Computed values

Calculations on tetragonal CaGaN in P4/nmm, #129 with r²SCAN+rVV10 yield a modulus of rigidity (G) of 60 GPa and a Young's modulus of 146 GPa.
With r2SCAN meta-GGA, we obtain for Chevrel-type CdMo₆S₈ a modulus of rigidity (G) of 21 GPa and a Young's modulus of 58 GPa.